Within DFT (LDA), Fe7Pd [#65] (uniaxial strain ε = +1% along [100]) is found to have a mean density of states in a window of roughly ±0.2 eV centred on EF of 0.949 states/eV per atom, a spin polarization near the Fermi level of 2.60 % and a maximum local spin moment of 2.703 μB.
Within DFT-PBE, Pt2Al3 [#164] is found to have a mean density of states in a window of roughly ±0.2 eV centred on EF of 0.176 states/eV per atom, an orientationally averaged unscreened plasma frequency of 5.381 eV, an intraband plasma frequency ωp (E ∥ ab) of 5.868 eV, an intraband plasma energy for polarisation parallel to the c axis of 4.245 eV, a product of resistivity and electron mean free path, averaged over directions of 17.34 10⁻¹⁶ Ω m² and an in-plane ρλ product of 14.59 10⁻¹⁶ Ω m².
Within WC, Ti2SiGe3 [#5] is found to have a mean density of states in a window of roughly ±0.2 eV centred on EF of 0.367 states/eV per atom.
TiCoGe [P-62m] was studied in DFT-PBE, where its mean density of states in a window of roughly ±0.2 eV centred on EF equals 0.829 states/eV per atom and its maximum local spin moment equals 0.000 μB.